Calculated properties

hexagonal Cu3Ni2Zr (P6/mmm) was studied in PET-OMat-S (machine-learned potential), where its bulk elastic modulus equals 149 GPa.
Within HSE, rhombohedral SrSiF6 (R-3) (on the lattice of CaSiF6) is found to have a calculated minimum direct band gap of 10.20 eV.